First-principles data

La2SeCl2 (R-3m, No. 166) / r2SCAN+rVV10 / volume-normalized absorption cross section of a small nanosphere in water (400–700 nm) 31 μm²/μm³ / volume-normalized absorption cross section of a small nanosphere in water (700–1350 nm) 21 μm²/μm³
KLaPaS4 (Imma, No. 74) / r2SCAN+rVV10 / site-resolved magnetic moment (Pa) 0.92 μB
Li2SrCu2P2 (R-3m, No. 166) / DFT (r2SCAN) / formation energy from the elements -0.8 eV atom⁻¹
Ta2W3Mo4 (P-3m1) / DFT (r2SCAN) / DOS at the Fermi level (SOC included) 0.40 per eV per atom
K2In2RuO6 (C2/m, No. 12) / DFT (r2SCAN) / average net Bader charge per K atom 0.85 e / average net Bader charge per In atom 1.87 e / average net Bader charge per Ru atom 1.83 e / average net Bader charge per O atom -1.21 e
V2(PO4)(P2O7) (P-1, No. 2) / r2SCAN+U / m*h (21° off [10−1]) 11 m0 / hole effective mass at 9° from the normal to the ac plane 14 m0
La4Bi4O3S8F (I-42m, No. 121) / r2SCAN+rVV10 / zz component of the La electric-field-gradient tensor in its principal axis system 11.1 ×10²¹ V/m² / lanthanum electric field gradient (EFG) asymmetry parameter 0.49 / La quadrupolar coupling constant CQ (absolute value) 55.2 MHz / highest La NQR frequency 11.5 MHz / zz component of the Bi electric-field-gradient tensor in its principal axis system -20.2 ×10²¹ V/m² / bismuth electric field gradient (EFG) asymmetry parameter 0.00
CeOs4Sb12 (Im-3) / DFT (r2SCAN) / site-resolved magnetic moment (Ce) 1.00 μB / site-resolved magnetic moment (Os) -0.10 μB; vs experiment: ordered moment = 0.07 μB (skutterudite, for Ce, 0.1 K, neutron diffraction)
NaBe2F5 (C2, No. 5) / r2SCAN shifted to the HSE06 gap / energy at which direct absorption first reaches 1 per micrometre 9.31 eV / calculated E_onset − Eg 0.18 eV / energy at which direct absorption first reaches 10 per micrometre 10.46 eV / 589 nm absorption coefficient due to k-conserving transitions 0.00 per μm / limiting efficiency of a 0.5-micrometre-thick solar cell based on the direct absorption spectrum 0.0 %
RuI3Cl (Cmcm, No. 63) / r2SCAN+rVV10 / electron band mass 0.92 m0
Rb2PuTa2O7 (I4/mmm, No. 139) / r2SCAN+U / magnitude of the Pu spin magnetic moment with spin-orbit coupling 4.81 μB / spin contribution to the total magnetic moment with SOC 5.12 μB per formula unit
AgPbBrCl2 (P2_1/m, No. 11) / r2SCAN+rVV10 / electron band mass 0.47 m0
KNiRhF6 (Imma, No. 74) / hybrid DFT (HSE06) / calculated VBM–CBM gap 3.7 eV
LaMn3Sc4O12 (Im-3, No. 204) / r2SCAN+U / ΔE_hull 52 meV atom⁻¹ / density 4.89 g/cm3
Zr2MnFe3 (R-3m, No. 166) / DFT (r2SCAN) / modulus of elasticity in shear 82.2 GPa / elastic modulus 205 GPa / Poisson's ratio σ 0.24 / density 7.41 g/cm3 / hydrostatic bulk modulus 133 GPa / universal anisotropy factor AU 0.11
Pt2AgZn3 (P4/mmm, No. 123) / DFT (r2SCAN) / interband ε2 at 0.5 eV 48 / interband ε2 at 0.75 eV 29 / interband ε2 at 1 eV 27 / interband ε2 at 1.25 eV 21 / interband ε2 at 1.5 eV 15 / interband ε2 at 2 eV 11